DFT results

1. wurtzite AlN with Ca on 12.5% of the cation sites and Ti on 12.5% of the cation sites, stress-free, one quasi-random Al36Ca6Ti6N48 cell: HSE06 c-axis longitudinal speed of sound under open-circuit conditions 9.40 km/s
2. Hf–N bond-breaking step in wet etching of surface-oxidized hafnium nitride by aqueous HF with H3O⁺ (Hf(OH)3-NHHf(OH)3 cluster), pathway with the new ligand coordinating to the metal first, 3 additional explicit waters, preformed etchant complex at 1 mol/L: ωB97M-V/C-PCM//B3LYP-D4 (remark: this method missed its lab check; the change with temperature is unreliable; rough, as its top isn't a saddle; the metal has fewer neighbors than in many solids, so may react far more easily than its film; the metal may hold too few waters; ωB97M-V's barriers on metals are below measured ones; forms with a further bridge, which can be much lower, were left out) log10 of the reaction rate per bond in 1/s from the Eyring equation at 80 °C with the preassociated etchant complex at 1 M 1.2
3. Ni3Sb [Pmmn], in the setting with a < b: r2SCAN (remark: not checked against measurements) contribution of open sheets to the total Fermi surface area 85 %, contribution of closed hole sheets to the total Fermi surface area 16 %
4. InSb [F-43m], glide on (111) with slip vector 1/6[11-2], glide set: LDA on r²SCAN geometries (remark: not checked against measurements) unstable stacking energy, atoms relaxed only perpendicular to the fault plane 942 mJ/m², generalized stacking fault energy (GSFE) at the end of the slip path, relaxed only normal to the fault plane 37.5 mJ/m²
5. a 6-atom Cu cluster on bare Si0.5Ge0.5(100), with buckled dimers (p(2×2)), lowest form found, unreacted with the surface: HSE06+D3(BJ)//r²SCAN+rVV10 (remark: the same calculation in r2SCAN+rVV10 missed its lab check; the program warned about an electronic state) energy gain per atom on clustering of isolated adatoms (positive if clustering is favorable) 0.48 eV, average binding energy per atom of the supported cluster, free-atom reference (positive = bound) 3.03 eV, energy to split into supported clusters of 4 and 2 atoms 0.19 eV
6. formation of [Co(CH3O3S)(H2O)5]⁺ from [Co(H2O)6]²⁺ and CH3O3S⁻ with release of H2O in aqueous solution, ligand, in any protonation state: methanesulfonate: PBE0-D3(BJ)/SMD//B3LYP-D4 with 12 explicit outer waters (remark: the same calculation in ωB97M-V/SMD missed its lab check; the method's mean absolute error on like measurements is 2.2 log units) decadic logarithm of the complexation constant at 25 °C 3.1
7. non-crystalline HfO2 with 6.7 surface OH groups per square nanometer, reaction O-H* + HfCp(NMe2)3 → O-Hf(C5H5)(NMe2)2* + HNMe2 (HfCp(NMe2)3 = (cyclopentadienyl)tris(dimethylamido)hafnium) at a full inhibitor layer of acetylacetone (enol) (bound by Hacac + OH* → C5H7O2* + H2O; 3.3 per nm²), 1.19 nm² periodic slab model: optB88-vdW//r²SCAN+rVV10 (remark: not checked against measurements; a higher saddle may lie on the way; a surface atom is drawn up, over an unknown barrier; an unconfirmed saddle; one patch of a glass that a learned potential made) apparent barrier (transition state vs. separated reactants) 1.16 eV, activation barrier relative to the adsorbed state 2.15 eV, TS energy on the inhibited surface relative to that on the uninhibited surface, each at its best site 2.90 eV
8. gaseous CoCp(C2H4)2, name: (cyclopentadienyl)bis(ethylene)cobalt: r²SCAN-D4//ωB97X-D3(BJ) (remark: not checked against measurements; the double hybrid and the other functionals disagree) IP_ad 6.64 eV, adiabatic electron affinity Eea 0.29 eV, VDE (anion) 0.80 eV
9. Si–O bond cleavage in Si(OSiH3)2(OH)-OH (a cluster model of SiO2) by HF2⁻ in aqueous solution, with 3 extra explicit water molecules and 1 M etchant, via an associative route: DLPNO-CCSD(T)/CBS//B3LYP-D4 plus ωB97M-V/SMD solvation (remark: this method missed its lab check) ΔG‡ at 25 °C (maximum rise in G from the reactants or any prior minimum) 56.7 kJ/mol, decadic logarithm of the Eyring–Polanyi rate per bond in s⁻¹ at 25 °C with etchant at 1 mol dm⁻³ 2.9
10. tetragonal (P42/nmc) HfO2 with Sc on 6.25% of the cation sites and Nb on 6.25% of the cation sites, stress-free, one quasi-random Hf28Sc2Nb2O64 cell: r²SCAN+rVV10 (remark: the tetragonal cell is distorted, and is tetragonal only on average; the cell is held, and may deform if free) ω_eff of the polar phonons 192 cm^-1
11. Cr(CO)6 adsorbed on bare Cu(111), coverage 1.14 per nm², reacted: split into CrC5O5 (on Cu) and CO (on Cu), 1 Cr-C bond opened: rev-vdW-DF2 (remark: the same calculation in r2SCAN+rVV10 missed its lab check; other products may be lower) adsorption energy of the reacted state relative to the gas-phase molecule (negative if exothermic) -0.93 eV
12. Al(N(CH3)2)2Cl/Al3Ta(110) (Al-terminated): rev-vdW-DF2 adsorption zero-point energy difference, adsorbed minus free state 0.05 eV, net Bader charge of the adsorbate -0.87 e, adsorbate-induced work function change, one adsorbate per 1.4 nm² -0.34 eV, upper end of the adsorbate's harmonic vibrational spectrum 3009 cm^-1
13. the gas-phase dissociative electron attachment e⁻ + WI6 → WI5 + I⁻: PBE0-D3(BJ)//ωB97X-D3(BJ) (remark: not checked against measurements; the neutral has a lower form) thermodynamic threshold energy at 0 K -2.14 eV
14. *AlCl4 → *AlCl3 + *Cl on Al3Ti(110) (Al-terminated): rev-vdW-DF2 (remark: this method missed its lab check) activation energy from the adsorbed reactant 0.01 eV
15. the reaction Rh(acac)(CO)2* → Rh(CO)2* + acac* on Rh(211), acac: acetylacetonate: RPBE//rev-vdW-DF2 activation energy from the adsorbed reactant 0.39 eV, transition-state energy referenced to the vapour-phase reactant -1.30 eV
16. gas-phase reaction Ti(OiPr)4 + NH3 → Ti(NH2)(OiPr)3 + iPrOH: transition-state theory on PBE0-D3(BJ) (remark: not checked against measurements; the saddle lies below the separated products; the barrier from the reactants' complex may be much higher) lg(k′/s⁻¹) at 200 °C and 100 Pa coreactant partial pressure, pseudo-first-order -3.9, lg(k′/s⁻¹) at 300 °C and 100 Pa coreactant partial pressure, pseudo-first-order -2.8, lg(k′/s⁻¹) at 400 °C and 100 Pa coreactant partial pressure, pseudo-first-order -2.0